Computed values

HSE06+D3 gives Pb2Sb3O9Br [R-3] a calculated minimum direct band gap of 3.29 eV, a calculated E_g^SOC of 3.04 eV, a mass density of 6.78 g/cm³ and an energy above the convex hull of competing phases of 18 meV/atom. DFT-HSE06 gives pyrochlore yttrium hafnate a calculated minimum direct band gap of 4.80 eV, a calculated E_g^SOC of 4.72 eV, a mass density of 7.53 g/cm³ and an energy above the convex hull of competing phases of 38 meV/atom.